Computed values

Within SevenNet-0 (machine-learned potential), a neutral Zr-on-Sc antisite in MgScZr (P4/nmm) (24-atom cell, from the pure elements) is found to have an E_f of 0.26 eV. A sheet of CoTeBr (C2/m) (2 layers) was studied in optPBE-vdW, where its electron affinity (EA) equals 4.63 eV. A (11-20) slab of Na2SrO2 (P-3m1, #164) (7.5 Å thick layer) was studied in DFT-HSE06, where its surface energy equals 0.85 J/m^2. Within TPSS, Mg2NbN3 (C2/c, #15) is found to have a ΔHf of -1.08 eV atom⁻¹. The neutral H interstitial in RuAgO3 (Pmmm, #47) (30-atom host supercell, chemical potentials taken from the elemental phases) was studied in DFT-PBEsol, where its E_f equals -0.20 eV. The (010) surface of In4GaAs3Sb2 (Cm) (4.4 Å film) was studied in DFT-PBEsol, where its IP equals 4.99 eV. Within r²SCAN+SOC, substitutional B on the Al site (site 2 of 4) in In3GaAl4As8 (Pm, #6) (x_B = 25%) is found to have a computed maximum gap around the Fermi energy of 0.668 eV and a computed gap between the highest occupied and lowest unoccupied levels of 0.668 eV. NaLiMnI4 (I-4, #82) was studied in DFT (LDA) (remark: doubtful: it includes the strain energy of another functional's geometry), where its ΔHf equals -1.00 eV atom⁻¹. Within HSE12s, a (1 1 0) slab of TaSi2C3 (Cmc2_1, #36) (14.8 Å thick layer) is found to have a vacuum work function of 3.40 eV. Within DFT-PBEsol, InBi (P6_3mc, #186) is found to have a near-Fermi-level density of states (DOS, window half-width ≈ 0.2 eV) of 0.053 states/eV per atom. Within HISS+SOC, a (0 1 0) slab of HgGeSe (P2_1/m, #11) (7.9 Å thick layer) is found to have a computed band gap of 0.89 eV. Within r²SCAN+D4, a (1 0 0) slab of Ga2AlP3 (C2, #5) (17.3 Å thick layer) is found to have a computed band gap of 1.44 eV. Within DFT-HSE06, substitutional Bi on the Al site in B8 AlAs (substituted fraction x = 1/18) (remark: doubtful: it includes the strain energy of another functional's geometry) is found to have an energy of substitution of 1.92 eV. The neutral H interstitial in Si4Sn3Ge (P-43m, #215) (32-atom simulation cell) was studied in DFT-r2SCAN, where its near-Fermi-level density of states (DOS, window half-width ≈ 0.4 eV) equals 0.133 states/eV per atom. A (1 1 0) slab of L10 VRh (3.8 Å thick layer) was studied in DFT-r2SCAN, where its mean NN distance equals 2.493 Å, its film thickness t from the outermost nuclear positions equals 1.876 Å and its minimum interatomic distance equals 2.479 Å. Within DFT-r2SCAN, substitutional As on the P site in RbK2P (Fm-3m, #225) (substituted fraction x = 1/8) is found to have an energy of substitution of -0.48 eV.